Computed values

formula  space group  method  mean atomic volume [Å3/atom]
BaPtSnZn2  I4mm, tetragonal  r2SCAN meta-GGA  23.2